First-principles data

Crystal; Symmetry; Theory; Result
AgSbZn; C2/m, monoclinic; DFT-r2SCAN; "first-neighbor distance r(Zn–Zn) 2.59 angstrom; first-neighbor distance r(Ag–Zn) 2.68 angstrom; first-neighbor distance r(Zn–Sb) 2.72 angstrom"
Pd2Pt2S3Se; P-4m2, tetragonal; DFT-r2SCAN; "first-neighbor distance r(Pt–S) 2.32 angstrom; first-neighbor distance r(Pd–S) 2.34 angstrom; first-neighbor distance r(Pd–Se) 2.43 angstrom"
Mg2Ni3Zn; P63/mmc; DFT-r2SCAN; "first-neighbor distance r(Ni–Ni) 2.38 angstrom; first-neighbor distance r(Ni–Zn) 2.41 angstrom; first-neighbor distance r(Mg–Ni) 2.78 angstrom"
Ag2InMn2S6; C2/m, monoclinic; DFT-r2SCAN; "first-neighbor distance r(Mn–S) 2.41 angstrom; first-neighbor distance r(In–S) 2.60 angstrom; first-neighbor distance r(Ag–S) 2.70 angstrom"
Au2Pd2Sc; C2/m, monoclinic; DFT-r2SCAN; "first-neighbor distance r(Sc–Pd) 2.80 angstrom; first-neighbor distance r(Pd–Au) 2.84 angstrom"
Rh5Zn; Cmmm; DFT-r2SCAN; "first-neighbor distance r(Rh–Rh) 2.65 angstrom; first-neighbor distance r(Rh–Zn) 2.68 angstrom"
F4H8N2OV; Pna21, orthorhombic; r2SCAN+U+rVV10; "first-neighbor distance r(N–H) 1.02 angstrom; first-neighbor distance r(V–O) 1.62 angstrom; first-neighbor distance r(H–F) 1.71 angstrom; first-neighbor distance r(V–F) 1.90 angstrom"
CsReBr4; Pbca; r2SCAN+rVV10; "first-neighbor distance r(Re–Re) 2.24 angstrom; first-neighbor distance r(Re–Br) 2.48 angstrom; first-neighbor distance r(Cs–Br) 3.61 angstrom"
Zr4Co3Rh; Pm; DFT-r2SCAN; "first-neighbor distance r(Zr–Co) 2.53 angstrom; first-neighbor distance r(Zr–Rh) 2.62 angstrom"
Ce2Cu5Zn2; R-3m, rhombohedral; DFT-r2SCAN; "first-neighbor distance r(Cu–Cu) 2.50 angstrom; first-neighbor distance r(Cu–Zn) 2.56 angstrom; first-neighbor distance r(Ce–Cu) 3.01 angstrom; first-neighbor distance r(Ce–Zn) 3.06 angstrom"
CrS2Tl; R3m, rhombohedral; DFT-r2SCAN; "first-neighbor distance r(Cr–S) 2.43 angstrom; first-neighbor distance r(Tl–S) 3.19 angstrom"
CaAg2Ga2; I4/mmm; DFT-r2SCAN; "first-neighbor distance r(Ga–Ga) 2.47 angstrom; first-neighbor distance r(Ag–Ga) 2.62 angstrom; first-neighbor distance r(Ca–Ga) 3.34 angstrom"